compound & symmetry & case & functional & remark & intragranular κ_lat along the a axis (grain size 100 nm) [W/mK] & b-axis lattice thermal conductivity of a single 100 nm grain [W/mK] & lattice thermal conductivity along the c axis within a single 100 nm grain [W/mK] \\
\hline
orthorhombic K2PtS2 & Immm & T = 600 K & r²SCAN & - & 3.2 & 0.69 & 0.72 \\
tetragonal ordered AlAs0.5P0.5 & I-42d & T = 600 K & r²SCAN & - & 8.7 & 8.7 & 8.2 \\
tetragonal ordered Sr0.8Ca0.2F2 & I4/m & T = 300 K & r²SCAN & - & 3.6 & 3.6 & 3.9 \\
SrPd4O8 & R-3m & at 600 K & r²SCAN & - & 4.8 & 4.8 & 1.3 \\
BaSm2ZnO5 & Pnma & at 300 K & r²SCAN & - & 1.7 & 2.5 & 1.7 \\
monoclinic Cr3Se3S & Cm & T = 600 K & r²SCAN & metallic, and in good metals electrons carry most of the heat; the lattice part leaves out scattering by electrons, so may be too high & 1.6 & 2.9 & 1.7 \\
monoclinic InIrO4 & P2/c & T = 600 K & r²SCAN & - & 3.9 & 3.8 & 5.8 \\
kosmochlor (NaCrSi2O6) & - & T = 300 K & r2SCAN+U & - & 5.0 & 4.9 & 8.9 \\